DFT results

SiH3Cl adsorption complex on an isolated two-dimensional MoS2 single layer, coverage 0.72 per nm², intact
functional: r2SCAN+rVV10
shortest nonbonded distance from Si of the adsorbed species to S of the substrate surface: 3.52 Å
largest Δr(Si–Cl) upon adsorption: 0.004 Å
largest Δr(Si–H) upon adsorption: 0.002 Å